Computed values

When orthorhombic Ga2SbAs [No. 65] is calculated with WC (remark: doubtful: it includes the strain energy of another functional's geometry), the energy of mixing from GaAs and GaSb in the P42/mnm structure is 14.38 meV/atom.
We ran PBEsol+D3(BJ) on Ga4Sb3As [Amm2] (remark: doubtful: it includes the strain energy of another functional's geometry) and found that its energy of mixing from GaAs and GaSb in the P42/mnm structure is 18.54 meV/atom.